Simulation summary

transition-state theory on rev-vdW-DF2//r²SCAN+rVV10 gives tricarbonyl(1,3-cyclohexadiene)ruthenium adsorbed on TiN(111) covered by a complete O layer continuing the N sublattice, with H on one third of the O atoms (0.93 nm² supercell, gas pressure 10 Pa) (remark: not checked against measurements) a log10 of the equilibrium fractional coverage by the intact molecule, ignoring reactions (250 °C) of -8.0. transition-state theory on optB88-vdW//r²SCAN+rVV10 gives tetrakis(dimethylamido)hafnium adsorbed on Ru(0001)-(2×2)-O (0.25 ML, hcp sites) (1.01 nm² supercell, gas pressure 10 Pa) (remark: not checked against measurements; crowded by its periodic images) a log10 of the equilibrium fractional coverage by the intact molecule, ignoring reactions (250 °C) of 0.0.